Simulation summary

At the revPBE level, a free-standing 2D crystal of ordered W0.5Mo0.5S2 shows a CBM depth below vacuum of 4.1 eV.

According to PBE, a free-standing 2D crystal of ordered InTe0.5Se0.5 (remark: doubtful) has a CBM depth below vacuum of 4.3 eV.

At the PBE0@PBE level, a sheet of HfSe2 shows a CBM depth below vacuum of 4.3 eV.

According to optB88-vdW, a free-standing 2D crystal of ordered ZrPCl0.5Br0.5 (remark: doubtful) has a CBM depth below vacuum of 4.2 eV.

At the PBE+D4 level, a sheet of LiBr (+3.2% biaxial strain in its plane) shows a CBM depth below vacuum of 2.0 eV.

At the PBEsol level, a free-standing 2D crystal of tin(II) telluride (SnTe) (remark: doubtful: the k-points may have missed a band edge, or a crossing of bands) shows a CBM depth below vacuum of 3.4 eV.

At the HSE03 level, a free-standing 2D crystal of GeSSe (fixed SnSSe cell) shows a CBM depth below vacuum of 5.8 eV.

At the PBE level, a sheet of Ge2SbScSe5 (+2% biaxial strain in its plane) (remark: doubtful) shows a CBM depth below vacuum of 4.4 eV.

According to PBE, a sheet of SnS2 (+0.75% biaxial strain in its plane) has a CBM depth below vacuum of 5.3 eV.

According to HSE06@PBE, a sheet of SnPtS4 (+2% biaxial strain in its plane) has a CBM depth below vacuum of 4.7 eV.

According to HSE06, a free-standing 2D crystal of ordered SnS1.5Se0.5 (uniaxially strained by +1.5% along a shortest lattice vector) has a CBM depth below vacuum of 5.1 eV.

According to PBEsol, a free-standing 2D crystal of HfW2S3Se3 (remark: doubtful) has a CBM depth below vacuum of 5.3 eV.

At the HSE06 level, a free-standing 2D crystal of germanium(IV) sulfide (GeS2) (biaxial strain ε_∥ = +1.6%) shows a CBM depth below vacuum of 4.1 eV.

According to HSE03, a free-standing 2D crystal of Bi2GaSbTe6 (fixed Bi2InSbTe6 cell) has a CBM depth below vacuum of 4.4 eV.

At the PBEsol+D3(BJ) level, a free-standing 2D crystal of BiSbS3 (biaxial strain ε_∥ = +1.5%) (remark: doubtful) shows a CBM depth below vacuum of 5.4 eV.

At the PBEsol level, a free-standing 2D crystal of ordered BiSbSe1.5Te0.5S (remark: doubtful) shows a CBM depth below vacuum of 5.1 eV.

According to r2SCAN, a sheet of WMoSe4 (+1% biaxial strain in its plane) has a CBM depth below vacuum of 4.0 eV.

At the SCAN level, a free-standing 2D crystal of Pt3TeSSe4 (uniaxially strained by +1.6% along a shortest lattice vector) (remark: doubtful) shows a CBM depth below vacuum of 4.6 eV.

According to PBEsol, a free-standing 2D crystal of ordered Sn0.5Ge0.5Bi2Te4 (+1% in-plane uniaxial strain perpendicular to the shortest lattice vector) (remark: doubtful) has a CBM depth below vacuum of 5.0 eV.

According to r2SCAN, a free-standing 2D crystal of titanium(III) fluoride (TiF3) has a CBM depth below vacuum of 4.7 eV.

According to LAK, a free-standing 2D crystal of ordered SnS0.5Se0.5 has a CBM depth below vacuum of 2.8 eV.

At the PBE level, a free-standing 2D crystal of ordered Ga2Se0.5S2.5 shows a CBM depth below vacuum of 3.8 eV.

At the LDA+SOC level, a free-standing 2D crystal of PtSSe (biaxial strain ε_∥ = -1%) (remark: doubtful) shows a CBM depth below vacuum of 5.0 eV.

According to optB86b-vdW, a free-standing 2D crystal of tungsten telluride (WTe2) (biaxial strain ε_∥ = +1%) has a CBM depth below vacuum of 3.9 eV.

According to HSE06, a free-standing 2D crystal of ordered SnGePI0.5Br0.5 (biaxial strain ε_∥ = +0.75%) (remark: doubtful: the k-points may have missed a band edge, or a crossing of bands) has a CBM depth below vacuum of 4.1 eV.

At the rSCAN level, a free-standing 2D crystal of MoSeTe (-0.75% in-plane uniaxial strain perpendicular to the shortest lattice vector) (remark: doubtful) shows a CBM depth below vacuum of 4.4 eV.

At the rSCAN level, a free-standing 2D crystal of WSSe (remark: doubtful) shows a CBM depth below vacuum of 3.3 eV.

According to PBE+U, a free-standing 2D crystal of CoOCl has a CBM depth below vacuum of 5.2 eV.

At the PBE level, a free-standing 2D crystal of Hf2ZrS2Se4 shows a CBM depth below vacuum of 5.1 eV.

According to PBE, a free-standing 2D crystal of AgInI2 (uniaxially strained by +0.8% along a shortest lattice vector) has a CBM depth below vacuum of 3.4 eV.

According to PBE, a free-standing 2D crystal of SnBiGaSe4 (remark: doubtful) has a CBM depth below vacuum of 5.0 eV.

According to WC, a free-standing 2D crystal of tungsten disulphide (WS2) (biaxial strain ε_∥ = +2%) has a CBM depth below vacuum of 4.2 eV.